Simulation summary

orthorhombic Sr2CaPt4Ga3 intermetallic (C222, No. 21), Co replacing Pt (CoPt) (site 3 of 3), sublattice concentration 1/12 / PET-OMat-S (machine-learned potential) / substitution energy 2.33 eV
monoclinic GaB2P3 (Cm, No. 8), As replacing P (AsP) (site 2 of 6), sublattice concentration 1/12 / LDA (remark: doubtful: it includes the strain energy of another functional's geometry) / substitution energy 0.64 eV
Nb3Ir (Pm-3n), Rh substituting for Nb, 1 in 24 / TM (remark: doubtful: it includes the strain energy of another functional's geometry) / substitution energy 0.18 eV
cubic Hf3Au2Al intermetallic (Fd-3m, No. 227), Cd replacing Au (CdAu), sublattice concentration 1/8 / PBEsol / substitution energy 1.27 eV